r2SCAN+rVV10 predicts that the band of the antisymmetric Hf-Cl stretch of Cl bonded to Hf (one mode per cell) at the reacting site after the step Hf-O-H* + HfCl4 → Hf-O-HfCl3* + HCl (earlier: HfCl4 binds at O-H and loses Cl as HCl, then H2O replaces the grafted group's Cl with OH, releasing HCl (three times)) on hydroxylated (101) face of α-cristobalite SiO2 with 4.9 OH nm⁻² present as single silanols (computational cell 1.6 nm² in area) (remark: the product may have lower forms) has an average length of the stretching bonds of 2.402 angstrom and a k∥ (Cartesian, interatomic, along the bond) of 9.9 eV/Å².